Simulation summary

Q: What does r2SCAN give for ThAu [Cmcm] (+1.5% biaxial strain in the (001) plane)?
A: The longest Au–X distance (X = first-shell neighbor) is 3.336 Å and the perpendicular strain ε_⊥ along the (001) normal is -1.828 %.

Task: estimate the MS2 result for SnSSe [P6_3mc].
Answer: D(E_F) 0.358 states/eV per atom

Task: estimate the MACE-MPA-0 (machine-learned potential) result for Mn6Cu2CO [P4/mmm].
Answer: Hill-averaged shear modulus G_H 46.39 GPa, VRH-averaged elastic modulus E 117.1 GPa, elastic stiffness constant C11 168.2 GPa, elastic stiffness constant C12 61.81 GPa, elastic stiffness constant C13 41.91 GPa and elastic stiffness constant C33 123.6 GPa

Task: estimate the PET-OMat-S (machine-learned potential) result for Zr2NbN3 [Cmmm].
Answer: energy relative to the ordered I4/mmm structure 5.744 meV/atom

Q: What does PET-OMAD-S (machine-learned potential) give for Ga2In3YN6 [Amm2] (remark: without LO-TO splitting)?
A: The ω_max(Γ) is 621 1/cm.

Task: estimate the PBEsol result for Ba3P6N8O6 [P-3] (+4.5% shear strain between [1-100] and [11-20]).
Answer: ⟨d_NN⟩ 1.726 Å, shortest P–X distance (X in the first shell) 1.536 Å and longest P–X distance (X = first-shell neighbor) 1.745 Å

Q: What does PBE give for SnSi4C5 [P3m1]?
A: The effective mass of electrons is 0.36 m_e.

Task: estimate the MACE-MPA-0 (machine-learned potential) result for ordered Hf0.4Zr0.6Se2 [R-3m] (remark: without LO-TO splitting).
Answer: ω_max(Γ) 225 1/cm

Task: estimate the PBE result for a freestanding sheet of VCrCl6 (+0.5% uniaxial strain in its plane, at right angles to a shortest lattice vector).
Answer: CBM depth below vacuum 5.9 eV

Q: What does MACE-MPA-0 (machine-learned potential) give for LaYRu4Sb4 [C2/m]?
A: The ΔE_f is -0.5 eV atom⁻¹.

Q: What does PBE0@PBE give for SnSi3Ge4 [Pmm2] (+2% biaxial strain in the (001) plane) (remark: doubtful: the step to a band edge, which was taken from another method's bands, may not hold here)?
A: The calculated smallest valence-to-conduction band gap at the same k-point is 1.331 eV.

Task: estimate the r2SCAN result for In4P2AsSb [Amm2].
Answer: bulk modulus B 57 GPa